## alpha-ZnP2O6 (C2/c), window: 770 1250
hybrid DFT (HSE06) results
strongest infrared line between 770 and 1250 cm⁻¹ in HSE06: 911 cm⁻¹
strength of the strongest infrared line between 770 and 1250 cm⁻¹ in HSE06: 1524 km/mol per formula unit
strength per volume of all the infrared lines between 770 and 1250 cm⁻¹ in HSE06: 28.25 km/mol per Å³
share of the strongest infrared line between 770 and 1250 cm⁻¹ in the strength of all, in HSE06: 23 %
highest vibration at Γ, without the longitudinal shift, in HSE06: 1276 cm⁻¹